α-cristobalite SiO₂(101) surface with 4.9 single silanol groups per nm², band of the antisymmetric N-C stretch of CH3 bonded to N (mixed with the rock of CH3 bonded to N; 3 modes per cell) at the reacting site before the step O-Mo(NMe2)3* → O-MoH(NMe2)2* + MeN=CH2 (earlier: Mo(NMe2)4 binds at O-H and loses NMe2 as HNMe2), cell area 1.6 nm²
functional: rev-vdW-DF2
remark: not checked against measurements
infrared intensity per cell for polarization perpendicular to the surface: 17 km/mol

otherwise H-covered Si(110), band of the umbrella of SnH3 bonded to Si (one mode per cell) at the reacting site after the step SnH4(g) → SnH3* + H* (at two bonded surface atoms (bare Si and bare Si)), 1.3 nm² cell
functional: rev-vdW-DF2
remark: not checked against measurements; the product may have lower forms
infrared intensity per cell for polarization perpendicular to the surface: 100 km/mol

(0001) face of beta-Si₃N₄ carrying 6.0 NH₂ sites and 6.0 NH sites per nm², band of the antisymmetric N-H stretch of NH2 bonded to Hf and Si (one mode per cell) at the reacting site after the step N-Hf(NH2)(NMe2)2* + NH3 → N-Hf(NH2)2(NMe2)* + HNMe2 (earlier: Hf(NMe2)4 binds at N-H and loses NMe2 as HNMe2, then NH3 replaces the grafted group's NMe2 with NH2, releasing HNMe2), cell area 1.5 nm²
functional: r²SCAN+rVV10
remark: not checked against measurements; the product may have lower forms
infrared intensity per cell for polarization perpendicular to the surface: 0.1 km/mol

pristine Ir(111) slab, band of the C-H stretch of CH2 bonded to C and Ir (the lower in wavenumber of 2 such; one mode per cell) at the reacting site after the step ZnEt* → Zn* + Et* (earlier: ZnEt2 dissociates at its bond to Et), cell area 1.0 nm²
functional: DFT (PBEsol)
remark: not checked against measurements; the product may have lower forms
infrared intensity per cell for polarization perpendicular to the surface: 0.3 km/mol

AlN(101̄0) with 1 ML OH atop surface Al and 1 ML H atop surface N (one per site), band of the O-H stretch of hydrogen-bonded OH bonded to Al (one mode per cell) at the reacting site after the step O-H* + SiMe3(NMe2) → O-SiMe3* + HNMe2, cell area 0.9 nm²
functional: r²SCAN+rVV10
remark: not checked against measurements; the product may have lower forms
infrared intensity per cell for polarization perpendicular to the surface: 4.8 km/mol

amorphous InGaZnO4 with 6.9 OH per nm², band of the W-F stretch of F bonded to W (the highest in wavenumber of 3 such; one mode per cell) at the reacting site before the step O-WF5* + H2O → O-WF4(OH)* + HF (earlier: WF6 binds at O-H and loses F as HF), 1.2 nm² cell
functional: rev-vdW-DF2
remark: not checked against measurements; one small patch, and a learned potential made the glass
infrared intensity per cell for polarization perpendicular to the surface: 17 km/mol